At the GW (G0W0@PBE) level, lanthanum yttrium oxide (LaYO3) in P3m1 (-1.5% (10-10) biaxial strain) shows a calculated smallest direct gap of 6.004 eV.